Calculations on Sc5MoN6 in C2/m with r2SCAN meta-GGA yield a volume per atom of 11.1 Å³ per atom.

Calculations on hexagonal InN(11-20) contacted by orthorhombic Cu₂SnTe₃(010) with r2SCAN+rVV10 with HSE06 band edges (remark: this method failed a lab check: a barrier's change between two metals on one substrate) yield an Ec − EF at the interface of -0.713 eV and an EF − Ev at the interface of 1.40 eV.

Calculations on the In₀.₃₁₂₅Al₀.₆₈₇₅As₀.₅₆₂₅P₀.₄₃₇₅/GaAs interface on a (001) GaAs substrate with HSE06+SOC yield a ΔEc (GaAs relative to In₀.₃₁₂₅Al₀.₆₈₇₅As₀.₅₆₂₅P₀.₄₃₇₅) of -0.138 eV, a ΔEv (In₀.₃₁₂₅Al₀.₆₈₇₅As₀.₅₆₂₅P₀.₄₃₇₅ relative to GaAs) of -0.507 eV, a calculated band gap Eg of In₀.₃₁₂₅Al₀.₆₈₇₅As₀.₅₆₂₅P₀.₄₃₇₅ of 1.95 eV and a calculated band gap Eg of GaAs of 1.30 eV.

With r2SCAN+rVV10, we obtain for Cmcm ZrSi2(010) on Pm-3m MgAu(110), fit 4 a shortest nearest-neighbor distance across the interface of 2.54 Å.

With r2SCAN+rVV10, we obtain for Fm-3m KH(100) on Pm-3m SrTiO3(100) a work of separation of 1.77 J/m², a shortest nearest-neighbor distance across the interface of 1.98 Å and an interface dipole of -2.26 eV.

With r2SCAN+rVV10 with HSE06 band edges, we obtain for chalcopyrite CuAlTe₂(110) contacted by fcc Au(110) (remark: this method failed a lab check: a barrier's change between two metals on one substrate) an Ec − EF at the interface of 1.49 eV and an EF − Ev at the interface of 0.624 eV.

Calculations on P-4m2 InGaSb2(100) [zincblende (110)] on Fd-3m C(110) with r2SCAN+rVV10 yield a shortest nearest-neighbor distance across the interface of 1.99 Å.

With r2SCAN+rVV10, we obtain for hexagonal WS₂(0001) on a cubic SiGe(110) substrate a work of separation of 0.275 J/m², a shortest nearest-neighbor distance across the interface of 3.29 Å and an interface dipole of -0.00577 eV.

Calculations on Pm-3m YPd3(100) on I41/amd ZrSiO4(110) with r2SCAN+rVV10 with HSE06 band edges (remark: this method failed a lab check: a barrier's change between two metals on one substrate) yield an Ec − EF at the interface of 1.35 eV and an EF − Ev at the interface of 5.14 eV.

Calculations on Ge/Si0.09375Ge0.90625 on Ge0.875Sn0.125(001) with HSE06+SOC yield a ΔEc (Si₀.₀₉₃₇₅Ge₀.₉₀₆₂₅ relative to Ge) of 0.0806 eV, a ΔEv (Ge relative to Si₀.₀₉₃₇₅Ge₀.₉₀₆₂₅) of 0.0479 eV, a calculated band gap Eg of Ge of 0.401 eV and a calculated band gap Eg of Si₀.₀₉₃₇₅Ge₀.₉₀₆₂₅ of 0.530 eV.

With r2SCAN+rVV10 with HSE06 band edges, we obtain for cubic TiPtGe(110) contacted by hexagonal Ti₃Se₄(10-10) (remark: this method failed a lab check: a barrier's change between two metals on one substrate) an Ec − EF at the interface of 0.965 eV and an EF − Ev at the interface of 0.539 eV.

With r2SCAN+rVV10 with HSE06 band edges, we obtain for Na(110) on Sr-ended SrHfO3(101) (orthorhombic perovskite structure) an Ec − EF at the interface of 1.86 eV.

Calculations on α-Al(110) on a tetragonal Ag₂BaGeS₄(100) substrate with r2SCAN+rVV10 yield a shortest nearest-neighbor distance across the interface of 2.32 Å and an interface dipole of -0.696 eV.

Calculations on P4/nmm PrOI(001) on Pm-3m BaSnO3(100) with r2SCAN+rVV10 with HSE06 band edges (remark: 4f levels left out) yield a ΔEv (PrOI relative to BaSnO₃) of -0.860 eV and a ΔEc (PrOI relative to BaSnO₃) of 0.876 eV.

Calculations on SiO₂(110) (I-42d) on a ferroelectric orthorhombic HfO₂(100) substrate with r2SCAN+rVV10 yield a work of separation of 3.22 J/m², a shortest nearest-neighbor distance across the interface of 1.64 Å and an interface dipole of 1.32 eV.

Calculations on the orthorhombic GeSe(100)/cubic antiperovskite Ca₃PN(100) heterointerface with r2SCAN+rVV10 with HSE06 band edges yield a ΔEv (GeSe relative to Ca₃PN) of -0.403 eV and a ΔEc (GeSe relative to Ca₃PN) of -0.690 eV.

With r2SCAN+rVV10, we obtain for α-Al(110) on a rhombohedral LaCuO₂(11-20) substrate, coincidence cell 3 (remark: this method failed a lab check: work of separation) a work of separation of 1.43 J/m².

With r2SCAN+rVV10, we obtain for tetragonal YSi₂(001) on a TiSi₂(010) (Cmcm) substrate a work of separation of 2.52 J/m², a shortest nearest-neighbor distance across the interface of 2.43 Å and a work function of YSi₂ minus that of TiSi₂ of 0.782 eV.

With r2SCAN+rVV10, we obtain for 1T-PtTe₂(0001) on a cubic Cu₃Au(111) substrate a work of separation of 1.27 J/m², a shortest nearest-neighbor distance across the interface of 2.59 Å and a work function of PtTe₂ minus that of Cu₃Au of -0.535 eV.

With r2SCAN+rVV10 with HSE06 band edges, we obtain for the cubic AgSbF₆(110)/cubic Si(110) heterointerface a ΔEv (AgSbF₆ relative to Si) of -1.34 eV and a ΔEc (AgSbF₆ relative to Si) of 0.878 eV.

Calculations on body-centered tetragonal In(101) on a hexagonal Nb₂GaC(0001) substrate with r2SCAN+rVV10 yield a work of separation of 3.28 J/m², a shortest nearest-neighbor distance across the interface of 2.94 Å and a work function of In minus that of Nb₂GaC of -0.791 eV.

Calculations on Pt3Co on amorphous SiO2 with r2SCAN meta-GGA (remark: a learned potential made the glass) yield a Φm,eff of 5.08 eV, a metal work function after separation from the dielectric of 5.37 eV and an unrelaxed work of separation of 0.373 J/m².

Calculations on monolayer Ca(OH)₂ stacked on monolayer WTe₂ with HSE06 with r2SCAN's spin-orbit shift yield a calculated band gap Eg of WTe₂ of 1.14 eV and a calculated band gap Eg of Ca(OH)₂ of 5.13 eV.

With r2SCAN+rVV10 with HSE06 band edges, we obtain for the rhombohedral CuAlO₂(01-12)/spinel ZnRh₂O₄(110) heterointerface a ΔEv (CuAlO₂ relative to ZnRh₂O₄) of -0.0754 eV and a ΔEc (CuAlO₂ relative to ZnRh₂O₄) of 0.488 eV.

With r2SCAN+rVV10, we obtain for cubic LuPd(110) on a γ′-Cu₃Al(100) substrate a work of separation of 2.75 J/m², a shortest nearest-neighbor distance across the interface of 2.53 Å and a work function of LuPd minus that of Cu₃Al of -1.38 eV.

Calculations on monolayer MgBr₂ stacked on monolayer Mo₀.₂₅W₀.₇₅Se₂ with r2SCAN+rVV10 with HSE06 band edges (remark: this method failed a lab check: barrier for holes) yield a ΔEv (Mo₀.₂₅W₀.₇₅Se₂ relative to MgBr₂) of 2.73 eV.

Calculations on hexagonal Ru(0001) on a tetragonal Ba₄As₂O(110) substrate with r2SCAN+rVV10 yield a shortest nearest-neighbor distance across the interface of 2.49 Å and an interface dipole of 3.22 eV.

Calculations on the InAs/GaAsSb (Sb fraction 0.875) interface on a (001) InAs substrate with HSE06+SOC yield a ΔEc (GaAs₀.₁₂₅Sb₀.₈₇₅ relative to InAs) of 0.730 eV, a ΔEv (InAs relative to GaAs₀.₁₂₅Sb₀.₈₇₅) of -0.542 eV, a calculated band gap Eg of InAs of 0.300 eV and a calculated band gap Eg of GaAs₀.₁₂₅Sb₀.₈₇₅ of 0.487 eV.

With r2SCAN+rVV10 with HSE06 band edges, we obtain for the rhombohedral InSe(0001)/benitoite-type BaTiSi₃O₉(0001) heterointerface a ΔEv (InSe relative to BaTiSi₃O₉) of 2.48 eV and a ΔEc (InSe relative to BaTiSi₃O₉) of -1.47 eV.

With r2SCAN+rVV10 with HSE06 band edges, we obtain for the tetragonal BaSrTi₂O₆(110) [perovskite (100)]/orthorhombic YCuS₂(100) heterointerface a ΔEv (BaSrTi₂O₆ relative to YCuS₂) of -2.66 eV and a ΔEc (BaSrTi₂O₆ relative to YCuS₂) of -2.00 eV.

With r2SCAN+rVV10, we obtain for Fm-3m TiN(100) on R-3m KSmS2(10-14) a shortest nearest-neighbor distance across the interface of 2.71 Å and an interface dipole of 0.104 eV.

With derived from HSE06 and from an estimate of the branch point (r2SCAN+rVV10), we obtain for AlIn₂N₃ in Cmc2₁ a shifted branch point energy EBP above the conduction band edge of 0.117 eV.